Computed values

adsorbed Si₂H₆ on Si-terminated Mo₃Si(110) carrying 14.8 pre-adsorbed F per nm², cell cross-section 1.35 nm^2 by r²SCAN+rVV10//rev-vdW-DF2 (remark: the same calculation in rev-vdW-DF2 missed its lab check on clean surfaces; the surface itself rearranges; the layer rearranges into a lower form than its reference; it may split as it lands; may include a further rebuilding of the surface) => adsorbate binding energy (negative = attractive) -0.32 eV
Mo(PhEt)2 adsorbed on Mo(321) precovered with 5.4 CO per nm², 1.67 nm² cell, PhEt: ethylbenzene by RPBE//rev-vdW-DF2 (remark: the same calculation in rev-vdW-DF2 missed its lab check on clean surfaces; an adsorbate's ring lies on the surface, and has nearly left its metal) => adsorbate binding energy (negative = attractive) -1.11 eV, ΔE_ads relative to the clean surface (positive = weaker adsorption) 1.77 eV